When an isolated Cr impurity in Ni1 P1 V1 (Pnma) is calculated with DFT (r2SCAN) (remark: it replaces V; with a chemical potential of -1.41 eV for the replaced atom), the enthalpy of solution from the pure element is -0.69 eV. We ran hybrid DFT (HSE06) on the (10-10) surface of In1 La1 O6 Te1 (P312) (outermost layer In, subsurface 2 O, from the bulk band edges) and found that its ionization potential is 7.29 eV. When a Mg self-interstitial (Mg_i) in Ca3 Mg1 O4 (Cmmm) (defect formation energy minimized over growth conditions) is calculated with r²SCAN with HSE06 band edges (remark: further charges may be stable), the formation energy E_f of the defect with charge +2 for a Fermi level at the top of the valence band is -4.23 eV. We ran DFT (r2SCAN) on the (100) surface of Pd2ZrIn (Fm-3m) (ending in ZrIn over 2 Pd) and found that its work function φ is 3.88 eV. We ran r²SCAN+rVV10 on the (001) surface of Mg2Cd2TeSe3 (C2) (ending in half a plane of Te over Cd) and found that its surface energy is 0.73 J m-2. We ran hybrid DFT (HSE06) on the (101) surface of B1 Li1 Si2 (P4_2/nmc) (outermost layer Li, subsurface 2 Si, from the bulk band edges) and found that its E_vac − E_CBM is 2.56 eV. When a neutral vacant Sr site (Va_Sr) in Pd1 Sr2 (Pnma) (Wyckoff position 4c at (0.02, 0.25, 0.17), Sr-rich limit) is calculated with DFT (r2SCAN), the unrelaxed formation energy E_f is 1.81 eV and the change in total magnetic moment is 0.0 μB. We ran r²SCAN+rVV10 on the (21-34) surface of ordered Ba0.5Sr0.5Se0.5S0.5 (R3m) (outermost layer BaSrSeS, subsurface BaSrSeS, from the bulk band edges) and found that its E_vac − E_CBM is 2.22 eV. When an isolated Ca impurity in epsilon-Ag3Sn is calculated with DFT (r2SCAN) (remark: it replaces Ag; with a chemical potential of 0.0 eV for the replaced atom), the enthalpy of solution from the pure element is -0.85 eV. When the (103) surface of Co1 Pd2 Pt2 (I4/mmm) (outermost layer Pd, subsurface Pt) is calculated with DFT (r2SCAN), the isotropic surface stress f (tensile positive) is 1.9 N/m. When a random solid solution of Pb0.255Mg0.745S (Fm-3m) is calculated with r²SCAN+rVV10, the formation energy per atom is -1.35 eV/atom. We ran r²SCAN+rVV10 with HSE06 band edges on In on the Cd site (In_Cd) in Cd1 Ga1 S1 Sb1 (R3m) (defect formation energy minimized over growth conditions) (remark: further charges may be stable) and found that its formation energy ΔEf with the Fermi level at the center of the bandgap is 0.51 eV.